With PBEsol, we obtain for LaY3O8 (space group Cm) a hole conductivity effective mass (directional harmonic mean) of 1.403 m_e, a Hill shear modulus of 60.02 GPa, a Hill-averaged Young's modulus of 154.0 GPa, a highest phonon frequency at q = 0 for the cell used in the calculation of 854.5 cm-1, a mixing energy relative to LaO2 and YO2 in the Amm2 structure of 6.070 meV per atom and a νH of 0.283.
Calculations on Rb2TiBr2Cl4 (space group I4/mmm) with PBEsol yield a calculated energy band gap of 1.72 eV.
Calculations on Sc4PTe4 (space group C2/m) with r2SCAN yield an average of the 6 shortest interatomic distances from the P site of 2.694 angstrom.
With HSE06+D3, we obtain for Zn2Al2Se3Te2 (space group P-3m1) a crystal density of 4.984 g/cm³, a nearest-neighbor distance averaged over all atoms of 2.496 angstrom, a unit-cell parameter a of 3.981 angstrom, a unit-cell edge length c of 16.43 angstrom and an average of the 6 shortest interatomic distances from the Zn site of 2.688 angstrom.
Calculations on SrSnSeO6 (space group P312) (constrained to the CaSnSeO6 lattice) with r2SCAN (remark: without LO-TO splitting) yield a highest phonon wavenumber at q = 0 (without LO–TO splitting) of 728 cm-1.
Calculations on Cs2Pb2BrCl5 (space group Cm) with HSE06 yield a calculated minimum direct band gap of 4.141 eV.
With LAK, we obtain for Y3Ag2Al (space group P-3m1) (remark: doubtful: it includes the strain energy of another functional's geometry) a formation energy per atom of -0.30 eV per atom.
With r2SCAN+SOC, we obtain for PtAg (space group Pmmn) a formation energy per atom of -0.02 eV per atom.
With AM05, we obtain for MgV2O6 (space group C2/m) a calculated energy band gap of 2.62 eV.
With r2SCAN, we obtain for Pb2Sn2SSe3 (space group Pmm2) (uniaxial strain ∥ [010]: +0.75%) a unit-cell parameter a of 4.250 angstrom, a unit-cell parameter b of 6.129 angstrom, a unit-cell edge length c of 8.658 angstrom, a crystal density of 6.780 g/cm³, a nearest-neighbor distance averaged over all atoms of 2.905 angstrom and a smallest first-neighbour distance of selenium of 2.914 angstrom.
With SevenNet-l3i5 (machine-learned potential), we obtain for LaInCN2O2 (space group P3m1) a formation energy per atom of -1.37 eV per atom.
With r2SCAN, we obtain for ZnC4H4SeS3 (space group P1) a volume of 17.3 Å³ per atom.